r²SCAN, from the Fermi surface run on monoclinic Ca3Pt4Zn7 in C2/m finished: mean plasma frequency = 3.95 eV
r²SCAN, from the Fermi surface run on cubic titanium(III) phosphide (TiP) in Fm-3m finished: mean plasma frequency = 5.80 eV
r²SCAN+rVV10, from the Fermi surface run on rhombohedral NdW6S8 in R-3 finished: mean plasma frequency = 1.61 eV
r²SCAN, from the Fermi surface run on RuGe2 in C2/m finished: mean plasma frequency = 1.18 eV
r²SCAN, from the Fermi surface run on Y5SiS4 in I4/m finished: mean plasma frequency = 4.85 eV
r²SCAN, from the Fermi surface run on cubic Ni2Zn3Ge in Fd-3m finished: mean plasma frequency = 4.77 eV
r²SCAN, from the Fermi surface run on monoclinic Sr2CaSbO6 in P2_1/c finished: mean plasma frequency = 0.62 eV
r²SCAN, from the Fermi surface run on GaTi4N3 in P63/mmc finished: mean plasma frequency = 1.76 eV